Computed values

HSE06-D3(BJ)//r2SCAN+rVV10 run on clean Si(001)-2×1, neutral Ge atom on Si's site, 2.36 nm² cell (remark: r2SCAN+rVV10 missed its lab check) finished: layer-9-to-layer-6 segregation energy, negative values favour segregation = 0.00 eV
r2SCAN+rVV10 run on clean Si(001)-2x1 with its in-plane lattice constant changed by −1.5%, neutral Sn atom on Si's site, lateral cell area of 2.29 nm² (remark: this method missed its lab check) finished: layer-9-to-layer-6 segregation energy, negative values favour segregation = -0.02 eV
RPBE//r2SCAN+rVV10 run on chlorine-terminated Si(001)-2×1 surface, neutral Pb atom on Si's site, lateral cell area of 2.36 nm² (remark: r2SCAN+rVV10 missed its lab check) finished: layer-9-to-layer-6 segregation energy, negative values favour segregation = -0.02 eV
RPBE//r2SCAN+rVV10 run on clean Si(001)-2×1, strained by −1.5% in its plane, neutral C atom on Si's site, 2.29 nm² cell (remark: r2SCAN+rVV10 missed its lab check) finished: segregation energy from the ninth atomic layer to the sixth atomic layer (negative if favourable) = -0.07 eV
r2SCAN+rVV10 run on H-covered Ge(001)-2×1, neutral Ga atom on Ge's site, 1.28 nm² cell (remark: this method missed its lab check) finished: layer-9-to-layer-6 segregation energy, negative values favour segregation = 0.02 eV, segregation energy from the ninth atomic layer to the top atomic layer, with that site's H gone to the gas as ½ H2 (negative if favourable) = 0.26 eV
r2SCAN+rVV10 run on H-covered Si(001)-2×1, strained by −3.0% in its plane, neutral As atom on Si's site, 2.22 nm² cell (remark: this method missed its lab check) finished: layer-9-to-layer-6 segregation energy, negative values favour segregation = 0.02 eV, segregation energy from the ninth atomic layer to the top atomic layer, with that site's H gone to the gas as ½ H2 (negative if favourable) = -0.83 eV
rev-vdW-DF2//r2SCAN+rVV10 run on adsorbate-free 2×1-reconstructed Si(001) surface in a 4-dimer simulation cell, neutral Sb atom on Si's site, lateral cell area of 1.18 nm² (remark: r2SCAN+rVV10 missed its lab check) finished: layer-9-to-layer-6 segregation energy, negative values favour segregation = -0.21 eV
HSE06-D3(BJ)//r2SCAN+rVV10 run on chlorine-terminated Si(001)-2×1 surface, neutral P atom on Si's site, lateral cell area of 2.36 nm² (remark: r2SCAN+rVV10 missed its lab check; its electronic state is in doubt) finished: layer-9-to-layer-6 segregation energy, negative values favour segregation = 0.01 eV, segregation energy from the ninth atomic layer to the top atomic layer, with that site's Cl gone to the gas as ½ Cl2 (negative if favourable) = 0.97 eV
HSE06-D3(BJ)//r2SCAN+rVV10 run on H-covered Ge(001)-2×1, neutral B atom on Ge's site, 1.28 nm² cell (remark: r2SCAN+rVV10 missed its lab check) finished: layer-9-to-layer-6 segregation energy, negative values favour segregation = 0.01 eV, segregation energy from the ninth atomic layer to the top atomic layer, with that site's H gone to the gas as ½ H2 (negative if favourable) = 0.58 eV
RPBE//r2SCAN+rVV10 run on hydrogen-terminated Ge(001)-2×1 surface, neutral Sn atom on Ge's site, lateral cell area of 1.28 nm² (remark: r2SCAN+rVV10 missed its lab check) finished: layer-9-to-layer-6 segregation energy, negative values favour segregation = -0.01 eV
r2SCAN+rVV10 run on clean Ge(001)-2×1, strained by −3.0% in its plane, neutral As atom on Ge's site, 1.20 nm² cell (remark: this method missed its lab check) finished: layer-9-to-layer-6 segregation energy, negative values favour segregation = -0.17 eV